Calculated properties

Q: What does PBEsol on HSE06 geometries give for substitutional palladium on the aluminum site (PdAl) in alpha-Al2O3 (charge -1, spin 1, about C3 symmetry, nucleus: Al with 6 O at 1.81 to 1.99 Å, 3.56 Å from the atom with the most spin, mean of 3 alike) (remark: the isotropic part lacks core polarization)?
A: The isotropic ²⁷Al hyperfine coupling a is 2.03 MHz and the axial ²⁷Al hyperfine coupling b (A∥ = a + 2b) is 0.53 MHz.

Task: estimate the DFT-r2SCAN result for a-SiOₓ, x = 1.75, with a single In interstitial (defect charge 0, energetically preferred site of each cell, arithmetic mean over cells) (remark: this method missed its lab check; the glass is a bond-switching model).
Answer: distance from In to its nearest atom 2.63 Å

Q: What does r²SCAN+rVV10 give for a freestanding TiO2 thin film with (100) surfaces and 6 cation layers derived from the orthorhombic α-PbO2-type structure (Pbcn) (indices for (a, b, c) = (4.5, 5.5, 4.9) Å, 3 H2O(ads) per 27 Å² on each side) (remark: not checked against measurements)?
A: The mean bond length in cation layer 1 (counted from the surface, mean of both faces) is 1.934 Å, the mean bond length in cation layer 2 (counted from the surface, mean of both faces) is 1.939 Å and the mean bond length in cation layer 3 (counted from the surface, mean of both faces) is 1.941 Å.

Task: estimate the LAK on r²SCAN geometries result for InGaZnO4 (R3m) containing 1.4×10²¹ cm⁻³ of I_O defects (2.78% of O sites) (Ga and Zn in different layers, q = 0 dopant with periodic images, nearest neighbors 1 Ga and 3 Zn, r2SCAN lattice of the undoped host, no SOC) (remark: not checked against measurements).
Answer: Fermi level above the conduction band edge (undoped host with as many electrons in rigid bands) 1.309 eV and density of states at the Fermi level (undoped host with as many electrons in rigid bands) 2.1e+21 per eV per cm³

Task: estimate the DFT-HSE06 result for a lanthanum–yttrium defect pair (LaHf–YHf) in monoclinic HfO2 in P2_1/c (charge -1, spin 1/2, about C1 symmetry, nucleus: Hf with 7 O at 2.01 to 2.33 Å, 2.06 Å from the atom with the most spin) (remark: this charge is never the stable one).
Answer: net spin on the atom (in its Voronoi cell) -0.015 electrons, net s spin on the atom (in its PAW sphere) -0.001 electrons and net d spin on the atom (in its PAW sphere) -0.015 electrons

Task: estimate the DFT-HSE06 result for Sn_Ga defect near the interface between amorphous Al2O3 and the amorphous InGa3Zn2O8 beneath it (4-coordinated site (all O) in amorphous InGa3Zn2O8, 0.7 Å away from interface 1) (remark: one site in one model; one charge is only metastable; the glass itself may hold the carrier; this method missed its lab check).
Answer: vertical level above valence band of amorphous InGa3Zn2O8 (charge 0 to +1) 1.43 eV, relaxation energy after the vertical transition (charge 0 to +1) 1.91 eV and mass-weighted displacement ΔQ between the charge states (+1/0) 9.6 amu^½ Å

Q: What does DFT-r2SCAN give for a Ga atom (bonded to 5 O; 3.70 Å from the defect) at interstitial H (charge -1; as H on metal; nearest metals Ga at 1.5 Å, Zn at 2.0 Å, Ga at 3.0 Å, Ga at 3.3 Å and Ga at 3.3 Å) in amorphous Ga-Zn oxide (Ga:Zn = 5:1) (remark: not checked against measurements; a learned potential made the glass; usually not the lowest form at this charge; includes a lasting rearrangement of the glass; without the cell's charged background, about 0.2 eV higher per unit of positive charge; with the core hole its sign may differ)?
A: The initial-state Ga 1s binding-energy shift (relative to its element's mean in the defect-free film) is 0.07 eV and the initial-state Ga 1s binding-energy shift (relative to the same atom without the defect) is 0.12 eV.

Task: estimate the DFT-r2SCAN result for an O atom (bonded to 1 In and 2 Zn; 2.79 Å from the defect) at interstitial H (charge +1; as a hydroxyl; nearest metals Ga at 2.3 Å, Zn at 2.4 Å, Zn at 2.5 Å, Zn at 2.5 Å and Ga at 2.9 Å) in low-density non-crystalline InGaZnO4 (mass density 5.53 g/cm³) (remark: not checked against measurements; a learned potential made the glass; without the cell's charged background, about 0.2 eV higher per unit of positive charge; with the core hole its sign may differ).
Answer: initial-state O 1s binding-energy shift (relative to its element's mean in the defect-free film) -0.11 eV and initial-state O 1s binding-energy shift (relative to the same atom without the defect) 0.60 eV

Task: estimate the HSE06 on r²SCAN+rVV10 geometries result for calcium- and hafnium-codoped wurtzite AlN, with 16.7% and 16.7% of cation sites occupied, respectively ((0001) film, -1% biaxial strain, Al32Ca8Hf8N48 SQS cell, homogeneous polarization switching via the h-BN-like structure).
Answer: calculated band gap (at the transition state) 2.02 eV

Task: estimate the LAK on r²SCAN+rVV10 geometries result for 2H-WS2 (space group P63/mmc) with Zr replacing 4.17% of the W atoms (7.7×10²⁰ cm⁻³) (layered bulk crystal, periodic neutral dopants, pristine r2SCAN+rVV10 cell, no SOC) (remark: not checked against measurements; its carriers just fill a band of the ordered array, and might be free in a random alloy).
Answer: shift of the valence band edge on doping (aligned at the host's cores) 0.145 eV, spectral weight kept by the valence band edge 88 %, share of the valence band edge on Zr 3.5 %, shift of the conduction band edge on doping (aligned at the host's cores) 0.047 eV, spectral weight kept by the conduction band edge 95 % and share of the conduction band edge on Zr 0.5 %

Task: estimate the r²SCAN on HSE06 geometries result for a germanium–oxygen defect pair (Ge(La)–O(i)) in hexagonal La2O3 in P-3m1 (charge 0, spin 1/2, about C1 symmetry, nucleus: La with 8 O at 2.39 to 2.82 Å, 2.82 Å from the atom with the most spin, mean of 2 alike) (remark: this charge is never the stable one; the isotropic part lacks core polarization).
Answer: isotropic ¹³⁹La hyperfine coupling a -19.3 MHz and axial ¹³⁹La hyperfine coupling b (A∥ = a + 2b) -1.48 MHz

Q: What does r²SCAN+rVV10 give for a gain peak (mostly the antisymmetric C-H stretch of CH3 bonded to C) in the infrared difference spectrum (after less before, reacting groups only, field normal to the surface, 20 cm-1 line width) of the step O-H* + Hf(OiPr)4 → O-Hf(OiPr)3* + iPrOH on α-cristobalite SiO2(101) with 4.9 single silanols per nm² (1.6 nm² cell) (remark: not checked against measurements; the product may have lower forms)?
A: The infrared intensity gained (per cell, as that of one line of the same height) is 52 km/mol.

Task: estimate the PBEsol on HSE06 geometries result for an iron–indium defect pair (FeGa–InGa) in β-Ga2O3 (charge 0, spin 5/2, on the Ga site with 6 O at a mean 2.00 Å and the Ga site with 6 O at a mean 2.00 Å, about C1 symmetry, nucleus: O with 2 Ga at 1.84 Å and 1 Fe at 1.97 Å, 1.97 Å from the atom with the most spin).
Answer: isotropic ¹⁷O hyperfine coupling a -17.1 MHz, axial ¹⁷O hyperfine coupling b (A∥ = a + 2b) -1.49 MHz, quadrupole coupling eQVzz/h of ¹⁷O 5.61 MHz and net spin on the atom (in its Voronoi cell) 0.139 electrons

Q: What does r²SCAN ΔSCF on HSE06 geometries give for a Si atom (bonded to 3 N at 1.76 to 1.87 Å and 1 Si at 2.50 Å; 2.1 Å from the defect's centre; 1.1 Å into the amorphous Si3N4 from the interface) at an N vacancy (charge -1; 1.2 Å into the amorphous Si3N4 from the interface) in a stack of Si3N4 on Si(111) (remark: atoms' shifts narrowly missed their lab check; one small model of the interface; the frozen core made Si's shifts 12% too large in test molecules)?
A: The core-level Si 2p binding-energy shift (relative to the same atom without the defect) is -2.03 eV.

Q: What does r²SCAN with HSE06 band edges give for substitutional gold on the gallium site (AuGa) in ordered Ga0.125Al0.875N in Cm (ordered alloy)?
A: The zero phonon line (hole capture at charge -2) is 2.83 eV, the relaxation energy (hole capture at charge -2) is 0.51 eV, the mean phonon energy (hole capture at charge -2) is 72 meV, the lower bound on the Huang Rhys factor (hole capture at charge -2) is 7.1, the classical barrier to nonradiative capture (hole capture at charge -2) is 2.62 eV and the emission width at 300 K (hole capture at charge -2) is 0.48 eV.

Q: What does DFT-PBEsol give for Li/Ta co-doped rocksalt AlN with 12.5% Li and 12.5% Ta on the cation sites (0 GPa, Al36Li6Ta6N48 quasirandom supercell, single configuration) (remark: the same calculation in HSE06 missed its lab check)?
A: The calculated band gap (counting any defect levels) is 0.82 eV.

Task: estimate the DFT-r2SCAN result for an O atom (bonded to 3 In and 1 Ga; 3.60 Å from the defect) at interstitial H (charge -1; as H on metal; nearest metals Ga at 1.6 Å, Ga at 2.9 Å, In at 3.0 Å, Zn at 3.5 Å and Ga at 3.5 Å) in a-In–Ga–Zn–O with cation ratio In:Ga:Zn = 3:2:1 (remark: not checked against measurements; a learned potential made the glass; usually not the lowest form at this charge; without the cell's charged background, about 0.2 eV higher per unit of positive charge; with the core hole its sign may differ).
Answer: initial-state O 1s binding-energy shift (relative to its element's mean in the defect-free film) -0.26 eV and initial-state O 1s binding-energy shift (relative to the same atom without the defect) -0.32 eV

Task: estimate the optB88-vdW//rev-vdW-DF2 result for the surface dissociation step Hf(NH)Cl2* + * → HfNCl2* + H* on Hf/N-terminated HfN(100) (remark: this method puts whole depositions too far uphill).
Answer: reaction energy (each species adsorbed separately) -0.11 eV

Q: What does RPBE//rev-vdW-DF2 give for HI on Ir(111) in the presence of preadsorbed EtCp (1.9 ligands/nm²) (A = 1.61 nm²) (remark: the same calculation in rev-vdW-DF2 missed its lab check on clean surfaces; an adsorbed state may be short-lived; the clean surface was searched harder than the layer; the clean surface's cell may differ in width; it binds differently on the clean surface)?
A: The change in adsorption energy from the clean surface (positive if weaker) is 0.00 eV.

Task: estimate the DFT-PBEsol result for antisite mixing between the sublattices of titanium silicide TiSi in Pnma (long-range order parameter S = 0.50 (S = 1 fully ordered, S = 0 fully random), ferromagnetic starting moments) (remark: the lattice partly rebuilt itself on relaxing; a cell changed shape, which a film might not allow; relaxed without spin).
Answer: shortest distance from Si to the nearest Si 2.24 Å, shortest distance from Si to the nearest Ti 2.39 Å and shortest distance from Ti to the nearest Ti 2.46 Å

Q: What does ωB97X-D3(BJ) give for the metathesis reaction RuHCl(CO)3 + BH3 → RuH2(CO)3 + BH2Cl in the gas phase?
A: The Ru-H distance (new bond in the first product) is 1.54 Å, the Ru-H Mayer bond order (new bond in the first product) is 0.90 and the Hirshfeld charge on the Ru in the first product is 0.21 e.

Task: estimate the DFT-HSE06 result for Ta_W in freestanding 1L WS2 (2H phase, biaxial strain ε = +4%) (remark: such sites, shapes and spins missed their lab check).
Answer: net spin moment (charge -1) 0.0 μB, distance from the Ta atom to its nearest neighbour, S (charge -1) 2.47 Å and Bader charge of the Ta atom (charge -1) 1.90 e

Q: What does r²SCAN ΔSCF give for substitutional beryllium on the gallium site (BeGa) in CuAu-I ordered In0.5Ga0.5As (In and Ga in alternate (001) planes (the real alloy is mostly random), charge -1, atom: Ga with 4 As at 2.47 to 2.49 Å, 4.1 Å from the defect) (remark: such values missed their lab check, which had only other elements; one k-point can split like atoms by about 0.3 eV)?
A: The core-level Ga 2p binding-energy shift (relative to the perfect crystal) is -0.24 eV, the initial-state part of the Ga 2p shift (relative to the perfect crystal) is -0.24 eV and the final-state (screening) part of the Ga 2p shift (relative to the perfect crystal) is 0.00 eV.

Q: What does LAK on r²SCAN geometries give for an O atom (of a hydroxyl; neighbours Zn at 1.99 Å (which has 4 O), Zn at 2.14 Å (5 O), In at 2.26 Å (5 O); H at 0.989 Å; 0.99 Å from the defect) at interstitial H (charge -1; as a hydroxyl; nearest metals Zn at 2.5 Å, Zn at 2.6 Å, Zn at 2.6 Å, Zn at 2.6 Å and In at 2.7 Å) in a-In–Ga–Zn–O with cation ratio In:Ga:Zn = 1:1:2 (remark: such values missed their lab check; a learned potential made the glass; it may ionize in a larger cell; metals trap two of the electrons, and in HSE06 such forms are almost never as stable as charge +1; includes a lasting rearrangement of the glass)?
A: The quadrupole coupling C_Q of ¹⁷O is -4.58 MHz and the field-gradient asymmetry η is 0.58.

Task: estimate the PBEsol on r²SCAN+rVV10 geometries result for the bottom W(110) / wurtzite Al0.67Sc0.33N (0001) / top Al(111) capacitor at short circuit (8 cation planes thick, ordered alloy with zigzag chains of the rarer cation, bcc W and fcc Al strained to fit the film, abrupt single-domain model, polarized toward the top interface) (remark: the same calculation in HSE06 missed its lab check).
Answer: electron barrier (interface that the polarization points away from) 0.68 eV, electron barrier (interface that the polarization points toward) 0.85 eV, hole barrier (interface that the polarization points away from) 2.12 eV and hole barrier (interface that the polarization points toward) 1.96 eV

Q: What does PBEsol ΔSCF on r²SCAN geometries give for Cd on Ga's site next to Sc on Ga's site in wurtzite GaN in P63mc (charge -1, atom: Cd with 4 N at 2.18 Å, part of the defect) (remark: such values missed their lab check, which had only other elements)?
A: The core-level Cd 3d binding-energy shift (relative to Cd on Ga's site at charge -1) is 0.06 eV.

Q: What does HISS give for a V_O complex with 2 N replacing 2 neighboring O, near the a-HfO2/a-InGaZn4O7 interface (distance from interface 1 into the amorphous HfO2: 0.2 Å) (remark: one site in one model; one charge is only metastable; the glass itself may hold the carrier; involves a charge at which two N have bonded as N2 or its anion; the defect moves or rebonds away from this site; its depth differs with its charge; the same calculation in HSE06 missed its lab check)?
A: The transition level above valence band of amorphous InGaZn4O7 (+5/+4) is 3.55 eV.

Q: What does PBEsol ΔSCF on HSE06 geometries give for a Si atom (bonded to 3 O at 1.59 to 1.73 Å and 1 N at 1.68 Å; 1.8 Å from the defect's centre; 1.4 Å into the amorphous Si4O5N2 from the interface) at an N vacancy (charge +1; 1.9 Å into the amorphous Si4O5N2 from the interface) in a stack of Si4O5N2 film on the Si(001) substrate (remark: atoms' shifts narrowly missed their lab check; one small model of the interface; atoms move off their sites; the frozen core made Si's shifts 12% too large in test molecules; includes this model's interface dipole)?
A: The core-level Si 2p binding-energy shift (relative to the mean line inside the Si without the defect) is 3.88 eV, the initial-state part of the Si 2p shift (relative to the mean line inside the Si without the defect) is 2.22 eV and the final-state (screening) part of the Si 2p shift (relative to the mean line inside the Si without the defect) is 1.66 eV.

Q: What does RPBE//rev-vdW-DF2 give for Si2H6* → 2 SiH3* on the Si-terminated HfSi(210) surface (b < c < a)?
A: The energy of the transition state relative to the gas-phase reactant is -0.41 eV.

Task: estimate the RPBE//rev-vdW-DF2 result for HCOOH(ads) → CHOH(ads) + O(ads) on Mo(110) at a C6H6 precoverage of 1.7 nm⁻² (A = 1.75 nm²) (remark: the barrier may be too high, as the path starts above the reactants' lowest state; the clean surface's cell may differ in width).
Answer: energy of the transition state less that on the clean surface, both relative to the gas 0.11 eV

Task: estimate the DFT-r2SCAN result for the Mn-C pair (Mn on Co's site and interstitial C) in Co in Fm-3m (108-site supercell, 1.95 Å apart, sharing 4 host neighbours, C beside 5 Co, antiparallel moments).
Answer: shortest C-Co distance 1.82 Å

Q: What does r²SCAN+rVV10 give for MoO2Cl2 adsorbed on bare Si(111), with adatoms and rest atoms (2×2) (coverage 0.65 per nm², intact) (remark: not fully relaxed; at best metastable, as a reacted form is lower in r2SCAN+rVV10)?
A: The shortest bond from adsorbate Mo to surface Si is 2.85 Å, the shortest bond from adsorbate O to surface Si is 1.65 Å, the largest change in Mo-O bond length on adsorption is 0.253 Å and the largest change in Mo-Cl bond length on adsorption is 0.053 Å.